Q: What does r2SCAN give for an O atom (bonded to 2 Ga and 1 Zn; 3.96 Å from the defect) at interstitial H (charge -1; as a hydroxyl; nearest metals Ga at 2.4 Å, Ga at 2.5 Å, Zn at 2.8 Å, Ga at 2.8 Å and Zn at 3.3 Å) in non-crystalline Ga-Zn oxide of metal composition Ga:Zn = 1:2 (remark: such values missed their lab check; a learned potential made the glass; it may ionize in a larger cell; metals trap two of the electrons, and in HSE06 such forms are almost never as stable as charge +1; includes a lasting rearrangement of the glass)?
A: The ¹⁷O quadrupolar coupling constant C_Q is 5.22 MHz and the quadrupole asymmetry parameter η is 0.54.

Q: What does PBEsol on HSE06 geometries give for vanadium replacing Al in sapphire (Al2O3) (charge +1, spin 1/2, about C1 symmetry, nucleus: Al with 6 O at 1.85 to 1.96 Å, 3.28 Å from the atom with the most spin) (remark: the sign means little, as η is near 1)?
A: The e²qQ/h of ²⁷Al is -1.34 MHz.

Q: What does r2SCAN give for an O atom (bonded to 1 In and 3 Zn; 3.00 Å from the defect) at an O vacancy (charge +2; the missing O was bonded to 2 In and 2 Zn; nearest metals Zn at 2.3 Å, In at 2.3 Å, In at 2.3 Å, Zn at 2.8 Å and Zn at 3.2 Å) in a-In–Ga–Zn–O with cation ratio In:Ga:Zn = 1:1:2 (remark: such values missed their lab check; a learned potential made the glass)?
A: The ¹⁷O quadrupolar coupling constant C_Q is 1.00 MHz and the quadrupole asymmetry parameter η is 0.78.

Task: estimate the PBEsol result for a perovskite cell of 8 SrTiO3 units with co-substitution of 1 Sr by Ca and 1 Ti by Hf (monodomain at 0 K and constant strain, one unstressed quasi-random configuration, SG P1, pseudocubic lattice parameters a ≤ b ≤ c) (remark: the same calculation in r2SCAN+rVV10 missed its lab check; the perovskite cell's tilts and polarity may come from its cation order; functionals disagree over twofold along one direction; the cell is polar, so this may be a frozen ferroelectric's response; omits the quantum motion that keeps real SrTiO3 non-polar).
Answer: average static dielectric constant 107, static dielectric constant along a 100, total (electronic + ionic) dielectric constant along b 142 and static dielectric constant along c 79.0

Q: What does ωB97M-V/SMD//B3LYP-D4 give for the second transition state of Ga-O bond cleavage in the Ga2O3 cluster model Ga(OH)F(H2O)-OGa(OH)2(H2O) by H2O2 in aqueous solution, the O-O bond of H2O2 retained (3 further explicit waters, etchant at 1 mol/L, a path on which the metal first binds the new group; at this point: 2 H transfers)?
A: The WBI(Ga–O_leaving) is 0.45, the net atomic charge of the gallium centre from intrinsic atomic orbitals is 1.36 e and the IAO partial charge of the leaving oxygen atom is -0.81 e.

Q: What does r2SCAN give for dissolved Rh in Ta [P42/mnm] (remark: this method missed its lab check)?
A: The equilibrium interstitial diffusion activation energy Q, measured from its lowest-energy site is 4.45 eV.

Q: What does HSE06-D3(BJ)//r2SCAN+rVV10 give for the etch step (*O)2SiF2 + HF(g) + NH3(g) → (*O)SiF3 + *OH + NH3(g) (HF breaking the Si-O back bond, with NH3 as the proton's relay; once the site has reacted with 1 HF) on non-crystalline SiO2 with free OH at an areal density of 1.4 nm⁻² (Si center, neighbors before reaction F (1.58 Å), F (1.58 Å), O (1.59 Å) and O (1.61 Å), scission of the 1.59 Å bond, 1.45 nm² cell) (remark: one patch of a glass that a learned potential made; one site of one small amorphous model; the surface is metastable, as it has a lower form)?
A: The calculated HOMO–LUMO gap of the thin slab before the step, including surface states is 7.12 eV, the vacuum-aligned HOMO level of the starting slab is -9.14 eV and the vacuum-aligned LUMO level of the starting slab is -2.01 eV.

Task: estimate the RPBE//rev-vdW-DF2 result for the reaction Ru(C6H6)(tmm)* → Ru(C6H6)* + tmm* on Ru(0001) precovered with 10.1 O per nm² (1.59 nm² cell, tmm: trimethylenemethane) (remark: the path may rise further; only an estimate, as no saddle converged).
Answer: transition-state energy relative to the gas-phase reactant 1.05 eV